compound	space group	case	theory	remark	result
BaF$_2$MnO$_4$P(001) surface	P2$_1$/c	O-terminated, with O (out of BaPO), F, BaP (out of BaPO) and O beneath, from the bulk band edges	HSE06	-	E$_{vac}$ − E$_{VBM}$ 8.28 eV
K$_2$O$_4$U	I4/mmm	point defect V$_{O}$, site 4e at 0 0 0.15, in the growth that favours it most	r2SCAN with HSE06 band edges	further charges may be stable	formation energy at the VBM for charge state +2 -3.44 eV; formation energy at the VBM for charge state +1 -1.54 eV; formation energy at the VBM for charge state 0 1.28 eV